At the r²SCAN+rVV10 level, TlBa₃OTe [Cmcm, No. 63] (NSP calculation) shows a density of 6.04 g/cm³, a cohesive energy of 4.15 eV/atom and a states at Fermi level of 0.66 per eV per atom.
At the r²SCAN+rVV10 level, anti-Ruddlesden–Popper Ca₄Bi₂O shows a density of 5.41 g/cm³, an energy above competing phases of -65 meV/atom and a cohesive energy of 4.16 eV/atom.
At the r²SCAN level, Y₂CuS [Cmcm, No. 63] shows a density of 5.27 g/cm³, an energy above competing phases of -13 meV/atom, a cohesive energy of 5.05 eV/atom and a states at Fermi level of 0.50 per eV per atom.
According to PBEsol, CaHfSb₂ [R-3m, No. 166] has a density of 7.14 g/cm³, an energy above competing phases of 31 meV/atom and a states at Fermi level of 0.23 per eV per atom.
At the r²SCAN level, NdCu₂Ge₂ [I4/mmm, No. 139] shows a density of 7.94 g/cm³, an energy above competing phases of -80 meV/atom and a states at Fermi level of 0.24 per eV per atom.
At the r²SCAN level, La₂ZnO₄ [Pnma, No. 62] shows a density of 5.61 g/cm³, an energy above competing phases of 37 meV/atom and a cohesive energy of 6.01 eV/atom.
At the r²SCAN level, ZnTi₃N₂ [P6₃/mmc, No. 194] shows a density of 5.53 g/cm³, an energy above competing phases of 43 meV/atom, a cohesive energy of 5.58 eV/atom and a states at Fermi level of 0.38 per eV per atom.
According to r²SCAN, fluorite-type AuGa₂ has a density of 9.84 g/cm³, an energy above competing phases of -77 meV/atom, a cohesive energy of 3.24 eV/atom and a states at Fermi level of 0.28 per eV per atom.
At the r²SCAN+rVV10 level, ZnAl2Te4 [I-42m] shows a density of 4.92 g/cm³, an energy above competing phases of 5 meV/atom and a cohesive energy of 3.27 eV/atom. Experimentally, ZnAl2Te4 (phase not stated) has a density of 4.95 g/cm³ (defect chalcopyrite structure uncertain).
At the r²SCAN level, Hf13Ti26C26O [R-3] (no spin) shows a density of 7.58 g/cm³, a cohesive energy of 7.05 eV/atom and a states at Fermi level of 0.454 per eV per atom.
At the r²SCAN+rVV10 level, Rb2TeSe4 [C2/m] shows a density of 4.55 g/cm³ and a cohesive energy of 2.88 eV/atom.
At the r²SCAN level, NiZnAl₄ [I4₁/amd, No. 141] shows a density of 4.01 g/cm³, an energy above competing phases of 9 meV/atom, a cohesive energy of 3.68 eV/atom and a states at Fermi level of 0.30 per eV per atom.